Calculated properties

When the elementary step Pt(CH₂CHCH₂)₂* + * → Pt(CH₂CHCH₂)(CH₂CHCH)* + H* on Pt(111) is calculated with optB88-vdW//rev-vdW-DF2 (remark: this method puts whole depositions too far uphill), the ΔE of reaction with adsorbates at infinite separation is 0.13 eV.

When N at the (114)[11̄0] Σ9 STGB of bcc W (GB solute coverage = 1.17 atoms nm⁻²) is calculated with RPBE (remark: the same calculation in r2SCAN missed its lab check), the energy change on moving the solute from its most stable bulk W site to the most stable segregation site (negative if bound) is -2.42 eV.

We ran HSE06 on interstitial H near the interface of HfO2 on Ge(001) (0.4 Å into the Ge from interface 2, the lower (001) face of Ge against HfO2, bonded to 1 O at charge +1, bonded to 1 O at charge -1) (remark: one site in one model; its rebonding leaves an atom further out short of a bond) and found that its integrated spin density in charge state 0 is 1 μ_B, its shortest bond length of the H atom, to Ge, charge state 0 is 1.569 angstrom, its intrinsic atomic orbital (IAO) partial charge of H in charge state 0 is -0.03 e and its maximum Hirshfeld spin moment on a single atom (Ge), charge state 0 is 0.38 μ_B.

When an extra Mn atom in hydrogenated amorphous silicon nitride (SiN:H) with 20% H (charge +3, Fermi level at mid-gap, mean over cells' lowest sites) is calculated with r²SCAN+rVV10 on r²SCAN geometries (remark: not checked against measurements; the glass is a bond-switching model; the guest binds to a flaw of the glass in some cells), the solution energy referenced to bulk Mn is 4.18 eV and the solution energy relative to an isolated Mn atom is 0.72 eV.

When gaseous SnF4(C2H4) (name: (ethylene)tetrafluorotin) is calculated with binary-encounter-Bethe (BEB) theory on G0W0 levels//ωB97X-D3(BJ) (remark: this method missed its lab check), the maximum of the total ionization cross section σ_ion(E) for electron collisions is 12.5 Å².

When the fluorine-titanium pair (F_C–Ti_Si) in 4H-silicon carbide (4H polytype, charge 0, spin 1/2, on the hexagonal site of Si and the quasi-cubic site of C, about Cs symmetry, nucleus: Si with 4 C at 1.87 to 1.90 Å, 3.25 Å from the atom with the most spin, mean of 2 alike) is calculated with r²SCAN on HSE06 geometries (remark: the isotropic part lacks core polarization), the ²⁹Si isotropic hyperfine coupling constant is -8.74 MHz and the b(²⁹Si) (A∥ = a + 2b) is -0.57 MHz.

We ran PBE0-D3(BJ)/SMD//B3LYP-D4 with no outer waters on the aqueous half-reaction [GeF2(OH)4]²⁻ + 2 H⁺ + 2 e⁻ ⇌ [GeOF2]²⁻ + 3 H2O (remark: the same calculation in ωB97M-V/SMD missed its lab check; the method's mean absolute error on like measurements is 0.38 V) and found that its E° vs SHE is -0.38 V.

When a 5-atom Fe cluster on bare β-Si3N4(0001) (lowest form found, unreacted with the surface) is calculated with rev-vdW-DF2 (remark: the same calculation in r2SCAN+rVV10 missed its lab check; the surface is metastable, as it has a lower form), the E_b/n relative to isolated adatoms (positive = attractive) is -0.18 eV, the per-atom energy with the bulk metal as zero is 0.61 eV, the average binding energy per atom of the supported cluster, free-atom reference (positive = bound) is 4.43 eV and the ΔE of fission into supported clusters of size 3 and 2 is -0.80 eV.

When the reaction N-H* + ZrCp(NMe2)3 → N-Zr(C5H5)(NMe2)2* + HNMe2 (first ligand exchange) on α-cristobalite SiO₂(101) surface with 4.9 NH₂/nm² (periodic cell with a 1.63 nm² cross section) is calculated with RPBE//r²SCAN+rVV10 (remark: r2SCAN+rVV10 missed its lab check on barriers; the surface is metastable, as it has a lower form), the E(TS) − E(adsorbed reactants) is 0.96 eV, the transition-state energy relative to the separated reactants is 1.53 eV, the reverse barrier from the adsorbed products is 0.39 eV and the effective activation barrier E_eff (maximum height of any state above any preceding state, desorption included) is 1.53 eV.

We ran r2SCAN on an O atom (bonded to 2 In, 1 Ga and 1 Zn; 3.36 Å from the defect) at interstitial H (charge +1; as a hydroxyl; nearest metals Ga at 2.4 Å, Zn at 2.4 Å, Ga at 2.9 Å, Zn at 3.0 Å and In at 3.3 Å) in amorphous phase of In-Ga-Zn-O with 2:1:2 cation stoichiometry (remark: not checked against measurements; a learned potential made the glass; without the cell's charged background, about 0.2 eV higher per unit of positive charge; with the core hole its sign may differ) and found that its O 1s binding energy shift in the initial-state approximation, relative to the O mean in the pristine film is 0.43 eV and its O 1s binding energy shift in the initial-state approximation, relative to the same atom without the defect is 0.01 eV.

When the band of the antisymmetric Ir-O stretch of O bonded to three Ir (2 modes per cell) at the reacting site after the step MoO2Cl2 → MoOCl2* + O* on Ir(111) with no preadsorbed species (lateral cell size 1.0 nm²) is calculated with PBEsol (remark: the product may have lower forms), the average interatomic distance in the bonds that stretch is 2.046 angstrom.

When polar o-HfO₂ co-doped on the cation sublattice with Ca (3.12%) and Ta (6.25%) (mechanically free, single SQS configuration Hf₂₉Ta₂CaO₆₄, uniform polarization flip, spacer layers turn polar and polar layers turn into spacers) is calculated with r²SCAN+rVV10 (remark: not checked against measurements), the total energy change on polarization reversal with the dopant configuration frozen is -0.1 meV per formula unit and the P_s = ΔP/2 along the c axis is 54.2 μC/cm².

When C on O's site in HfO2 (Pca21) (on the O site with 4 Hf neighbours at a mean 2.18 Å, net spin 0 μB at charge +6 and 1 μB at charge +5, in a metastable form at charge +6) is calculated with HISS (remark: it has rearranged away from the named sites; one charge is never the lowest (negative U); an unsure charge correction; other motions may carry the capture; a lower structure may be missing; such barriers missed their lab check, and real ones can be far lower), the Marcus barrier for electron capture in charge state +6 is 0.55 eV.

We ran PBEsol on r²SCAN geometries on an extra Ag atom in amorphous La2O3 (Fermi level at mid-gap) (remark: not checked against measurements; a learned potential made the glass) and found that its q of the most stable charge state is 1 e.

When Si–Br cleavage of SiH₃-Br by F⁻ (in water) (3 additional explicit water molecules, 1 M etchant, associative mechanism) is calculated with ωB97M-V/SMD//B3LYP-D4 (remark: this method missed its lab check; no saddle was found, so a constrained structure stands in for it), the ΔE_elec of the Si–Br bond-breaking transition state TS2 vs. separated reactants is -95.8 kJ/mol.

We ran RPBE on rescaled r²SCAN geometries on a freestanding 0.21-nm-thick (100)-oriented thin film of Mo₂N (dimolybdenum nitride) (I4₁/amd) (thickness of 1 atomic plane) (remark: not checked against measurements) and found that its formation energy per atom relative to the parent bulk crystal at 0 K is 1.464 eV atom⁻¹ and its (E − E_bulk)/A at 0 K (A the nominal surface area) is 2.06 J/m2.